With PBEsol, we obtain for orthorhombic TaAlB(001) [Cmcm, no. 63] (7.7 Å thick) a surface energy of 2.70 J/m².

With HSE06, we obtain for monoclinic K₂IrCl₂Br₄(001) [C2/m, no. 12] (5.8 Å thick) (remark: doubtful: it includes the strain energy of another functional's geometry) a surface energy of 0.05 J/m².

Calculations on the (110) surface of Sc8C2N3 [C2/m] (16.6 Å film) with LDA (remark: doubtful: it includes the strain energy of another functional's geometry) yield a surface energy of 1.90 J/m².

With BEEF-vdW, we obtain for tetragonal Rh₅Ni(110) [P4/mmm, no. 123] (3.8 Å thick) (remark: doubtful: it includes the strain energy of another functional's geometry) a surface energy of 2.33 J/m².

With r2SCAN+rVV10, we obtain for monoclinic Ni₂AlP(010) [P2₁/c, no. 14] (5.4 Å thick) (remark: doubtful: it includes the strain energy of another functional's geometry) a surface energy of 1.68 J/m².

With r²SCAN, we obtain for the (101) surface of CsHS [I4/m] (18.0 Å film) a surface energy of 0.19 J/m².

Calculations on rhombohedral AgAl₇(11-20) [R-3m, no. 166] (4.3 Å thick) with LDA (remark: doubtful: it includes the strain energy of another functional's geometry) yield a surface energy of 1.15 J/m².

Calculations on orthorhombic ZrCoGa₂(001) [Cmcm, no. 63] (9.5 Å thick) with MACE-MPA-0 (machine-learned potential) yield a surface energy of 1.85 J/m².

With SevenNet-l3i5 (machine-learned potential), we obtain for the (110) surface of Ag2In3Bi [Fmm2] (7.4 Å film) a surface energy of 0.40 J/m².

With MACE-MPA-0 (machine-learned potential), we obtain for the (110) surface of La3InGe [Fmmm] (8.7 Å film) a surface energy of 0.93 J/m².

With r²SCAN, we obtain for monoclinic BeZn₃SeTe₃(010) [Cm, no. 8] (10.3 Å thick) a surface energy of 0.28 J/m².

With HISS+SOC, we obtain for cubic TiIrZn₂(110) [F-43m, no. 216] (6.5 Å thick) (remark: doubtful: it includes the strain energy of another functional's geometry) a surface energy of 1.82 J/m².